Computed values

[DFT (r2SCAN)] CuNd3O6(110) (space group P2/m): E_surf = 0.91 J/m^2
[DFT (r2SCAN)] WZr15O9N16 (space group R3), neutral N vacancy: change in total supercell magnetisation on introducing a vacancy = 0.00 μB
[DFT (r2SCAN)] Co4Zr7As8(310) (space group F-43m), spin-unpolarized: ionization potential (IP) = 4.04 eV
[r2SCAN+U] MoLaO4 (space group P21/c): net magnetization = 0.00 μB/atom
[r2SCAN+U ΔSCF, scaled to measurement] Ba4SrH4(CN2)3 (space group P4/mbm): est. first 4f-to-5d transition energy of Ce(III) in absorption = 2.02 eV
[DFT (r2SCAN)] Mo2CrMgK4O12 (space group P-3), element: O: formation energy of a surface O vacancy = 4.76 eV
[DFT (r2SCAN)] GaHg2Cu(211) (space group I4/mcm): E_surf = 0.50 J/m^2
[DFT (r2SCAN)] In4Pd25Mo3 (space group P4mm): cell volume per atom = 15.4 Å³/atom
[PET-MAD, on structures that it relaxed and DFT didn't] SnTi7O16(021) (space group P21/m) (remark: on (021), O next to Sn, H to O): machine-learned force field (MLFF) energy of side-by-side H2O dissociation products at MLFF-optimized geometries = -0.82 eV
[hybrid DFT (HSE06)] NbCu3O4 (space group I-42m): calculated Eg^dir = 1.44 eV
[r2SCAN+rVV10] VNiCuO4 (space group Imma): formation energy from the elements = -1.75 eV per atom
[DFT (r2SCAN)] BiKO3(0001) (space group P-31c): E_surf = 0.23 J/m^2
[DFT (r2SCAN)] Ru2SrGe2 (space group I4/mmm): formation energy from the elements = -0.55 eV per atom
[DFT (r2SCAN)] Zr2Sc2GeSi2Se (space group Pmmn): bulk elastic modulus = 104 GPa
[DFT (r2SCAN)] Au2Mo3Si4 (space group I4/mmm): crystal density = 10.06 g cm⁻³, crystal binding energy relative to isolated atoms = 4.90 eV per atom, DOS(EF) = 0.579 per eV per atom
[r2SCAN+rVV10] NbCuF8 (space group P21): maximum local magnetic moment = 1.17 μB, saturation magnetisation μ_0M_s = 0.00 T, energy advantage of parallel spin alignment over the best alternative arrangement = -107 meV per magnetic atom
[r2SCAN+rVV10] Al2Ge3Se2(11-23) (space group R-3m): E_surf = 0.96 J/m^2
[DFT (r2SCAN)] La2Te2O7 (space group Fd-3m): net magnetization = 0.00 μB/atom
[hybrid DFT (HSE06)] MnMgCu9RbSb4S13 (space group C2): calculated E_gap = 1.89 eV
[r2SCANh] MnAlSi62 (space group R3m): crystal density = 2.34 g cm⁻³, energy relative to competing phases = 56 meV atom⁻¹
[DFT (r2SCAN)] Ag2Pd2Ru5Zr4Hf2 (space group I4/mmm): crystal density = 10.68 g cm⁻³, energy relative to competing phases = 34 meV atom⁻¹, crystal binding energy relative to isolated atoms = 6.04 eV per atom, DOS(EF) = 0.27 per eV per atom
[DFT (r2SCAN)] perovskite ScSmO3: shear modulus μ = 89 GPa, E-modulus = 230 GPa
[r2SCAN+rVV10] MgLi2B4C4 (space group P21/m): shear modulus μ = 90 GPa, E-modulus = 228 GPa
[r2SCAN+rVV10] 3R-NbSe2: bulk elastic modulus = 45 GPa; vs experimental value: NbSe2 (P63/mmc): bulk modulus = 41 GPa
[DFT (r2SCAN)] LaBa4SbSe4(110) (space group I4/m): E_surf = 0.46 J/m^2
[DFT (r2SCAN)] CrTiC2(10-14) (space group R-3m): non-dissociative H2 adsorption energy with the r2SCAN functional = -0.15 eV
[r2SCAN+rVV10] Bi13Se2 (space group P-3m1): formation energy from the elements = -0.08 eV per atom
[DD-r2SCANH with spin-orbit coupling] ZnB2O4 (space group R-3): excess of the smallest direct bandgap over the fundamental bandgap at the DD-r2SCANH level = 0.17 eV
[DFT (r2SCAN)] Pd2LaCa (space group Pmc21): crystal density = 6.67 g cm⁻³, energy relative to competing phases = 8 meV atom⁻¹, crystal binding energy relative to isolated atoms = 4.33 eV per atom, DOS(EF) = 0.64 per eV per atom
[DFT (r2SCAN)] Be3SrO4 (space group P6322): crystal density = 3.65 g cm⁻³, energy relative to competing phases = -9 meV atom⁻¹, crystal binding energy relative to isolated atoms = 6.06 eV per atom
[DFT (r2SCAN)] AgMg8Cd7Te16 (space group P-4), (100) surface: E_surf = 0.32 J/m^2
[DFT (r2SCAN)] PaFe2Ga2C (space group P4/mmm): formation energy from the elements = -0.22 eV per atom